4-layer stack of BN in Ab Bc Ab Ba stacking, sites labeled bottom to top, uppercase for anions and lowercase for cations
functional: DFT (LDA)
remark: not checked against measurements
spacing between the facing atomic planes of layers 1 and 2 (from the bottom): 3.227 Å
spacing between the facing atomic planes of layers 2 and 3 (from the bottom): 3.228 Å
spacing between the facing atomic planes of layers 3 and 4 (from the bottom): 3.248 Å

ferroelectric orthorhombic HfO2, vacant O site, O site in a shell of 4 Hf, mean radius 2.18 Å, charge states +1 and 0 with net moments of 1 μB and 0 μB respectively, the +1 state being metastable
functional: HISS
remark: such values missed their lab check
vertical emission energy if radiative (electron capture at charge +1): 1.36 eV
vertical photoionization energy (electron release from charge 0): 3.56 eV
vertical emission energy if radiative (hole capture at charge 0): 3.41 eV
vertical photoionization energy (hole release from charge +1): 5.61 eV

reaction dmbd* → CH3C(CH)C(CH2)CH3* + H* on Ru/Si-terminated CsCl-type RuSi(110), dmbd: 2,3-dimethylbutadiene
functional: rev-vdW-DF2
remark: this method missed its lab check
activation barrier from the adsorbed reactant: 1.22 eV
energy of the transition state relative to the gas-phase reactant: -0.30 eV

the aqueous cleavage of the Si-N bond of Si(NH2)3-NHSiF3 (a cluster model of silicon nitride) by HF2⁻, 3 further explicit waters, etchant at 1 mol/L, associative path
functional: r2SCAN-D4/SMD//B3LYP-D4
remark: this method missed its lab check
Gibbs energy of the reactant complex relative to the separated reactants (25 °C): 14.5 kJ/mol
Gibbs energy of the first transition state relative to the separated reactants (Si-F forms, 25 °C): 37.9 kJ/mol
Gibbs energy of the first intermediate relative to the separated reactants (adduct, 25 °C): -39.9 kJ/mol
Gibbs energy of the second transition state relative to the separated reactants (2 H transfers, 25 °C): 26.7 kJ/mol
Gibbs energy of the second intermediate relative to the separated reactants (adduct, 25 °C): 34.3 kJ/mol
Gibbs energy of the product complex relative to the separated reactants (25 °C): -16.1 kJ/mol

the reaction CH* + O* → OH* + C* on Ru(10-15)
functional: r2SCAN+rVV10//rev-vdW-DF2
remark: not checked against measurements
reaction energy (each species adsorbed separately): 0.36 eV

short-circuited Al(111)/wurtzite Al0.67Sc0.33N(0001)/Al(111) capacitor, 8 cation planes thick, ordered alloy with zigzag chains of the rarer cation, fcc Al strained to fit the film, abrupt single-domain model, with 1/3 N removed and 1/3 O added for each outermost cation at its top interface, polarized away from the top interface
functional: r2SCAN+rVV10
remark: not checked against measurements
out-of-plane electric field in the film (negative if it opposes the polarization): 1.5 MV/cm

an O vacancy in a stack of monoclinic HfO2(001) between Ti3AlC(001) electrodes, 2.0 Å from the electrode's outer plane at interface 1, at a site bonded to 2 Hf + 1 Ti, 7.5×10¹³ per cm²
functional: hybrid DFT (HSE06)
remark: one site in one model; includes a false magnetism of the electrode; far spins add noise; not checked against measurements
formation energy at the electrode's Fermi level (against O2 molecules): 5.12 eV
scavenging energy to move this site's O into the electrode (negative if favourable) (between the electrode's inner atoms): 1.13 eV
scavenging energy to move this site's O into the electrode (negative if favourable) (in a vacancy of C that the electrode already has): -0.15 eV
energy to move this site's O to the nearer interface (negative if favourable): -0.24 eV

gaseous GeMeBr3⁻, doublet, anion of: tribromo(methyl)germane
functional: ωB97X-D3(BJ)
Hirshfeld charge on the Ge atom: 0.19 e
Hirshfeld charge on the methyl ligand: -0.17 e
least positive Hirshfeld charge on one Br atom: -0.37 e
most positive Hirshfeld charge on one Br atom: -0.28 e
Hirshfeld spin population on the Ge atom: 0.40
Hirshfeld spin population on the methyl ligand: 0.06

Ta (#229), Sc at a substitutional site
functional: RPBE
remark: the same calculation in PBEsol missed its lab check
isotropic principal value of the elastic dipole (positive if it expands the crystal): 4.4 eV

reaction of HF with SiH(GeH3)(SiH3)–GeH3 (model compound for SiGe) that cleaves the Si–Ge linkage in aqueous solution, 3 additional explicit H₂O, etchant at 1 mol L⁻¹, associative reaction path
functional: LC-ωPBE-D3(BJ)/SMD//B3LYP-D4
remark: this method missed its lab check; the change with temperature is unreliable; ωB97M-V's barriers for Ge and SiGe are far above those from measured etch rates
log10 of the Eyring rate per bond in s⁻¹ (80 °C, 1 mol/L of etchant): -6.4

subsurface interstitial B under the Si-terminated TaSi2(10-12) surface, 1.0 B atoms/nm², most stable site up to 2.15 Å deep
functional: rev-vdW-DF2
height of B above the clean surface's top atoms: -1.02 Å
distance from B to the nearest Si: 2.00 Å
Bader charge of B: -1.55 e

uncovered (111) face of iridium, surface Ir atom (bonded to 9 Ir, and to F of the adsorbate; level with the adsorbate-free surface's top heavy atom; one of 3 alike) beside reacted SF6 (split into F3S (on Ir) and 3 × F (on Ir)), θ = 0.98 nm⁻²
functional: RPBE ΔSCF on r2SCAN+rVV10 geometries
remark: its lab check passed, but had no case like this; other products may be lower
core-level Ir 4f7/2 binding energy (from the Fermi level, calibrated to one measured line): 60.88 eV
core-level Ir 4f7/2 binding-energy shift (relative to the substrate's own line): 0.07 eV

amorphous phase of In-Ga-Zn-O with 1:3:2 cation stoichiometry, Ga atom (bonded to 4 O at 1.82 to 1.89 Å) (the higher in coupling of 2 such), pristine, quenched model 2
functional: DFT (r2SCAN)
remark: such values missed their lab check; a learned potential made the glass
quadrupole coupling C_Q of ⁷¹Ga: 12.4 MHz
field-gradient asymmetry η: 0.22

TaF4* on the N-terminated ε-TaN(10-11) surface
functional: rev-vdW-DF2
remark: this method missed its lab check on binding energies
harmonic free energy of adsorption at 10 Pa (200 °C): -2.96 eV
harmonic free energy of adsorption at 10 Pa (300 °C): -2.66 eV
harmonic free energy of adsorption at 10 Pa (400 °C): -2.37 eV

Pt8Ti (#139)
functional: LAK
remark: not checked against measurements
product ρλ of resistivity and mean free path (constant mean free path, along a): 7.93 ×10⁻¹⁶ Ω m²
product ρλ of resistivity and mean free path (constant mean free path, along c): 7.04 ×10⁻¹⁶ Ω m²
product ρλ of resistivity and mean free path (constant mean free path, averaged over directions): 7.61 ×10⁻¹⁶ Ω m²

(H2)_i in a-GaZnO (Ga:Zn = 1:1), mean over sites beside voids
functional: HSE06 (relaxed in HSE06)
remark: a learned potential made the glass; not checked against measurements
lowest single-hop barrier (charge 0, from H2 to one H on metal and a hydroxyl): 0.65 eV
lowest single-hop barrier (charge 0, H2 moves to another place): 0.75 eV